Computed values

Within DFT-PBEsol, Bi3 In3 Te8 Zr1 (space group R-3m) is found to have a formation enthalpy of -0.34 eV/atom.

Ga3 In4 P6 Sb1 (space group R3m) was studied in r²SCAN+rVV10, where its formation enthalpy equals -0.33 eV/atom.

Al1 Mg1 Zr6 (space group Amm2) was studied in MS-PBEl (remark: doubtful: it includes the strain energy of another functional's geometry), where its formation enthalpy equals -0.15 eV/atom.

F5 Fe1 Tl2 (space group P4/mmm) was studied in DFT (r2SCAN), where its formation enthalpy equals -2.30 eV/atom.

In3Al2Ga2Sb2As5 (space group Cm) was studied in DFT (r2SCAN), where its formation enthalpy equals -0.36 eV/atom.

C1 Ge1 Si6 (space group Amm2) was studied in DFT (r2SCAN), where its formation enthalpy equals 0.22 eV/atom.

Within PET-OMat-S (machine-learned potential), TaW4 (space group I4/m) is found to have a formation enthalpy of -0.07 eV/atom.

Ge3 Se2 Sn1 Te2 (space group P4mm) was studied in MS0 (remark: doubtful: it includes the strain energy of another functional's geometry), where its formation enthalpy equals -0.13 eV/atom.

titanium nitride (TiN) (space group P-6m2) was studied in hybrid DFT (HSE06) (remark: doubtful: it includes the strain energy of another functional's geometry), where its formation enthalpy equals -1.57 eV/atom. As measured, TiN (B1, Fm-3m) has a formation enthalpy of -337.9 kJ/mol (298.15 K).

Within RPA@r²SCAN, Al2 P1 Sb1 (space group Pmc21) is found to have a formation enthalpy of -0.51 eV/atom.

Cr4 Si1 V3 (space group Pmmm) was studied in MACE-MPA-0 (machine-learned potential), where its formation enthalpy equals -0.16 eV/atom.

Ag3 Ni2 Y3 (space group P-62m) was studied in MACE-MPA-0 (machine-learned potential), where its formation enthalpy equals -0.37 eV/atom.